{"compound": "LiSc2NbO6", "space_group": "#6", "method": "DFT (PBEsol)", "formation energy from the elements [eV per atom]": -3.04}
{"compound": "ordered Cd0.2Mg0.3Zn0.5Te", "space_group": "#6", "method": "PBE+D3", "remark": "doubtful: it includes the strain energy of another functional's geometry", "formation energy from the elements [eV per atom]": -0.53}
{"compound": "C40 TaSi2", "space_group": "P6422", "method": "DFT (PBE)", "remark": "doubtful: it includes the strain energy of another functional's geometry", "formation energy from the elements [eV per atom]": -0.45, "experiment": "formation enthalpy = -27.7 kcal/mol (C40, 298 K)"}
{"compound": "TaWGe2Si2", "space_group": "#12", "method": "DFT (PBEsol)", "remark": "doubtful: it includes the strain energy of another functional's geometry", "formation energy from the elements [eV per atom]": -0.28}
{"compound": "HfTiVMoO8", "space_group": "#3", "method": "DFT (PBE)", "formation energy from the elements [eV per atom]": -2.64}
{"compound": "In5Ga2AlSb8", "space_group": "Amm2", "method": "r²SCAN+D3(BJ)-ATM+SOC", "remark": "doubtful: it includes the strain energy of another functional's geometry", "formation energy from the elements [eV per atom]": -0.20}
{"compound": "Cd3SeS2", "space_group": "Cmc21", "method": "PET-OMat-S (machine-learned potential)", "formation energy from the elements [eV per atom]": -0.64}
{"compound": "ordered Cd0.5Mg0.375Zn0.125Te", "space_group": "#119", "method": "r2SCAN meta-GGA", "remark": "doubtful: it includes the strain energy of another functional's geometry", "formation energy from the elements [eV per atom]": -0.74}
{"compound": "BaSr2PbO", "space_group": "#123", "method": "MACE-MPA-0 (machine-learned potential)", "formation energy from the elements [eV per atom]": -1.46}
{"compound": "MgCd2C3N6", "space_group": "C2/m", "method": "DFT-LDA", "remark": "doubtful: it includes the strain energy of another functional's geometry", "formation energy from the elements [eV per atom]": -0.32}
{"compound": "CsKGeF6", "space_group": "P3m1", "method": "r²SCAN+D3(BJ)", "remark": "doubtful: it includes the strain energy of another functional's geometry", "formation energy from the elements [eV per atom]": -3.01}
{"compound": "KTlAg6Se4", "space_group": "#8", "method": "MACE-MPA-0 (machine-learned potential)", "formation energy from the elements [eV per atom]": -0.31}
{"compound": "ordered Hf0.125Zr0.875C", "space_group": "#12", "method": "PET-OMat-S (machine-learned potential)", "formation energy from the elements [eV per atom]": -0.93}
{"compound": "TaW2Mo2N5", "space_group": "#187", "method": "r2SCAN meta-GGA", "formation energy from the elements [eV per atom]": -0.47}
{"compound": "CuAlPBr", "space_group": "#160", "system": "two-dimensional structure, 1L", "method": "rev-vdW-DF2", "formation energy from the elements [eV per atom]": -0.12}
{"compound": "Li2HOI", "space_group": "Pnma", "method": "r2SCAN meta-GGA", "formation energy from the elements [eV per atom]": -1.61}
{"compound": "LiGe2N3", "space_group": "Cmc21", "method": "DFT (PBEsol)", "formation energy from the elements [eV per atom]": -0.43}
{"compound": "ordered In0.5Al0.5As0.5Sb0.5", "space_group": "#156", "method": "DFT (PBEsol)", "remark": "doubtful: it includes the strain energy of another functional's geometry", "formation energy from the elements [eV per atom]": -0.12}
{"compound": "Sn7Ge3Si2", "space_group": "#156", "method": "DFT (PBEsol)", "formation energy from the elements [eV per atom]": 0.09}
{"compound": "CuAsN2", "space_group": "#122", "method": "MACE-MPA-0 (machine-learned potential)", "formation energy from the elements [eV per atom]": 0.42}
{"compound": "ordered In0.5Ga0.5N", "space_group": "#166", "method": "SevenNet-0 (machine-learned potential)", "formation energy from the elements [eV per atom]": 0.11}
{"compound": "ordered PbSe0.5S0.5", "space_group": "#123", "method": "DFT (PBE)", "formation energy from the elements [eV per atom]": -0.54}
{"compound": "GeSb2Te4", "space_group": "#160", "method": "vdW-DF2", "formation energy from the elements [eV per atom]": -0.12, "experiment": "GeSb2Te4 (phase not stated): formation enthalpy = -92 kJ/mol"}
{"compound": "KFeCl4", "space_group": "P21/c", "method": "r2SCAN meta-GGA", "formation energy from the elements [eV per atom]": -1.53}
{"compound": "TiSnSiO6", "space_group": "#1", "method": "DFT (PBEsol)", "formation energy from the elements [eV per atom]": -2.44}
{"compound": "Al3As2Sb", "space_group": "P3m1", "method": "DFT (PBE)", "formation energy from the elements [eV per atom]": -0.34}
{"compound": "W3S4Se2", "space_group": "#8", "method": "DFT (PBE)", "remark": "doubtful: it includes the strain energy of another functional's geometry", "formation energy from the elements [eV per atom]": -0.72}
{"compound": "Ru5Ni", "space_group": "#31", "method": "r²SCAN+rVV10", "remark": "doubtful: it includes the strain energy of another functional's geometry", "formation energy from the elements [eV per atom]": 0.09}
{"compound": "HfWN2O2", "space_group": "#12", "method": "BLYP", "remark": "doubtful: it includes the strain energy of another functional's geometry", "formation energy from the elements [eV per atom]": -2.02}
{"compound": "TiMoPt2Ni2", "space_group": "Cm", "method": "DFT-LDA", "remark": "doubtful: it includes the strain energy of another functional's geometry", "formation energy from the elements [eV per atom]": -0.50}
{"compound": "Ba2Sr2MoRuO8", "space_group": "#38", "method": "DFT (PBEsol)", "remark": "doubtful: it includes the strain energy of another functional's geometry", "formation energy from the elements [eV per atom]": -2.40}
{"compound": "ordered MoSe0.25S1.25Te0.5", "system": "two-dimensional structure", "method": "DFT (PBEsol)", "formation energy from the elements [eV per atom]": -0.74}